Simulation summary

Q: What does r2SCAN+rVV10 give for WC(11-20) (P-6m2) with a NbRu(101) (P4/mmm) overlayer?
A: The work of separation (WoS) is 5.04 J/m2, the shortest interatomic distance across the interface is 2.05 Å and the ΔΦ (NbRu relative to WC) is -0.324 eV.

Task: estimate the DFT-r2SCAN result for the (111) surface of Zn2SiO4 (I-42d).
Answer: surface energy σ 1.35 J/m2

Q: What does r2SCAN+rVV10 give for ZnAs(001) (Pbca) with a Cs2O(0001) (R-3m) overlayer?
A: The work of separation (WoS) is 0.371 J/m2, the shortest interatomic distance across the interface is 3.75 Å and the interfacial dipole is -2.30 eV.

Task: estimate the r2SCAN+rVV10 result for Si(111) (Fd-3m) with a KErTe2(10-14) (R-3m) overlayer, coincidence cell 4.
Answer: shortest interatomic distance across the interface 2.61 Å

Q: What does r2SCAN+rVV10 give for Fm-3m NdSe(100) on Pbam PbZrO3(001) (remark: this method failed a lab check: work of separation)?
A: The work of separation (WoS) is 2.14 J/m2.

Task: estimate the a dielectric-dependent hybrid + SOC result for the β-AlxIn1−xGaO3 (x = 0.75)–β-Ga2O3 heterointerface, pseudomorphic on β-Al0.75Ga1.25O3(001) (remark: this method failed a lab check: barrier for holes).
Answer: valence band offset of β-Al0.75In0.25GaO3 with respect to β-Ga2O3 0.0102 eV

Task: estimate the DFT-PBEsol result for Sc4Pb2O (I4/mmm, No. 139).
Answer: theoretical density 7.18 g/cc, signed distance to the hull of all other phases (positive above) 46 meV per atom and total DOS at the Fermi energy 1.11 per eV per atom

Task: estimate the r2SCAN+rVV10 result for a Ta2Se contact to monolayer InSe.
Answer: work per unit area to rigidly separate the interface 0.327 J/m2, interfacial spacing 3.15 Å, contact work function 3.81 eV and sheet-induced vacuum level shift 0.350 eV

Task: estimate the r2SCAN+rVV10 result for Fm-3m Au(111) on R-3m Ba3V2O8(0001).
Answer: shortest interatomic distance across the interface 3.19 Å and interfacial dipole 1.48 eV

Q: What does r2SCAN+rVV10 with HSE06 band edges give for Tl(0001) on MgTiO3(10−14) (ilmenite structure)?
A: The n-SBH is 0.847 eV.

Task: estimate the r2SCAN+rVV10 result for P-3m1 HfS2(0001) on P-3m1 La2O2S(0001).
Answer: work of separation (WoS) 0.362 J/m2, shortest interatomic distance across the interface 3.02 Å and interfacial dipole 0.390 eV

Q: What does dielectric-dependent PBE0 give for a-SiO1.22N0.52 in contact with 4H-SiC (remark: a learned potential made the glass)?
A: The calculated energy gap of the insulator is 6.58 eV.

Q: What does a dielectric-dependent hybrid + SOC give for the SrHfO3–SrTiO3 heterointerface, pseudomorphic on KTaO3(001) (remark: this method failed a lab check: barrier for electrons)?
A: The conduction band offset of SrTiO3 with respect to SrHfO3 is -2.20 eV.

Task: estimate the r2SCAN+rVV10 result for monolayer InSe on Ta(100) (remark: the sheet didn't stay whole).
Answer: work per unit area to rigidly separate the interface 3.89 J/m2, interfacial spacing 1.97 Å, contact work function 3.83 eV and sheet-induced vacuum level shift 1.26 eV

Q: What does r2SCAN+rVV10 give for Fe2O3(10-11) (R-3c) with a W5Si3(100) (I4/mcm) overlayer?
A: The shortest interatomic distance across the interface is 1.68 Å and the interfacial dipole is -0.874 eV.

Task: estimate the r2SCAN+rVV10 result for MgBe2N2(0001) (P-3m1) with a CuInO2(01-12) (R-3m) overlayer, coincidence cell 2.
Answer: work of separation (WoS) 0.838 J/m2, shortest interatomic distance across the interface 1.69 Å and interfacial dipole 0.318 eV